AlZnAsS (R3m), substitutional carbon on the arsenic site
functional: hybrid DFT (HSE06)
(−/0) defect level above the top of the valence band: 0.08 eV
(−/0) defect level below the bottom of the conduction band: 2.19 eV

Ga2InTe3 (C2/m), substitutional iodine on the tellurium site, 4i site at (0.47, 0, 0.68), under the growth conditions most favorable for the defect
functional: r2SCAN+rVV10 with HSE06 band edges
formation energy at the VBM for charge state +1: -0.02 eV
formation energy at the VBM for charge state 0: 1.29 eV
formation energy at the VBM for charge state -1: 2.13 eV

VTaO5 (Pnma)
functional: DFT (r2SCAN)
energy above the ground-state hull: 0.0 meV per atom
cohesive energy E_c: 6.67 eV atom⁻¹
theoretical density: 4.50 g/cc
formation energy E_f calculated with spin–orbit coupling (SOC): -2.831 eV atom⁻¹

alpha-quartz GeO2, substitutional silicon on the germanium site neighboring substitutional fluorine on the oxygen site
functional: hybrid DFT (HSE06)
remark: F_O–Si_Ge(-1) has rearranged away from the named sites
metastable (−/0) defect level above the top of the valence band: 4.28 eV
metastable (−/0) defect level below the bottom of the conduction band: 1.18 eV

chalcopyrite GaAgTe2, (1 0 1) face, terminated by Ag over Te, from the bulk band edges
functional: r2SCAN+rVV10
CBM depth below vacuum: 4.25 eV

Mn0.75Nb0.25B2 (P6/mmm), random solid solution
functional: DFT (r2SCAN)
cell volume per atom: 8.4 Å³ per atom

LaSb3O9 (Cmcm), interstitial lanthanum, at the defect's most favorable μ limit
functional: r2SCAN with HSE06 band edges
remark: further charges may be stable
formation energy at the VBM for charge state +3: -5.07 eV

Al2Mo3O12 (Pbcn), N on O's site, site 8d at 0.02 0.18 0.42, in the growth that favours it most
functional: r2SCAN with HSE06 band edges
midgap formation energy: 3.69 eV

zinc-blende SiC, substitutional rhodium on the silicon site
functional: r2SCAN with HSE06 band edges
remark: further charges may be stable
(0/+) defect level above the top of the valence band: 1.52 eV
(0/+) defect level below the bottom of the conduction band: 0.71 eV

SrZnSi (P63/mmc), (10-11) surface, ending in half a plane of Sr over Zn
functional: DFT (r2SCAN)
E_vac − E_F: 2.96 eV

MgIn2SnAs4 (I-42m), O on As's site
functional: r2SCAN+rVV10 with HSE06 band edges
zero-phonon transition energy for hole capture by the q = -1 defect: 0.53 eV
structural relaxation energy after a defect of charge -1 captures a hole: 0.13 eV
⟨ħω⟩ (h⁺ capture, initial q = -1): 29 meV
classical energy barrier for hole capture by multiphonon emission at charge -1: 0.29 eV
PL peak position for radiative hole capture by the -1 charge state: 0.40 eV
emission bandwidth at 300 K for hole capture by a center of charge -1: 0.21 eV

Nb3S4 (P6_3/m), sulfur diffusing interstitially, path: the easiest
functional: r2SCAN on a learned potential's paths
diffusion barrier: 0.70 eV